DFT results

Calculations on a surface W atom (bonded to 10 W, and to O of the adsorbate; 0.1 Å above the adsorbate-free surface's top heavy atom; one of 2 alike) beside the adsorbed product of the step MoO2Cl* → MoO2* + Cl* (earlier: MoO2Cl2 dissociates at its bond to Cl) on clean (110) surface of tungsten (adsorption density 0.88 nm⁻²) with PBEsol ΔSCF on r²SCAN+rVV10 geometries (remark: its lab check passed, but had no case like this; the product may have lower forms) yield a W 4f7/2 binding energy (referenced to the Fermi level, calibrated to one measured line) of 31.42 eV and an EB(W 4f7/2) − EB(substrate W 4f7/2) of 0.03 eV.